DFT results

r²SCAN+rVV10 run on AsS2 (P21) finished: elastic constant (C46) = -1.3 GPa